First-principles data

Task: estimate the r2SCAN+rVV10 result for Pb3(BO3)2 (space group R-3, #148).
Answer: formation energy from the elements -1.89 eV per atom

Task: estimate the evGW0 from r2SCAN result for zinc-blende indium(III) antimonide.
Answer: minimum direct band gap (evGW0) 0.57 eV
In experiments on it, the band gap is 0.17 eV (zincblende, 300 K).

Task: estimate the DD-RSH-CAM with spin-orbit coupling result for HgGa2Se3 (space group P21/m).
Answer: calculated energy gap 2.39 eV

Task: estimate the r2SCAN+rVV10 result for Ba2CdTe3 (space group Pnma).
Answer: elongation of the crystal's equilibrium form 1.06, Wulff shape flatness 1.09, Wulff area fraction of the main facet family 30 %, weighted surface energy of the Wulff shape 0.47 J/m^2, E_form (5 nm NP) -1.445 eV per atom and Wulff shape sphericity Ψ 0.92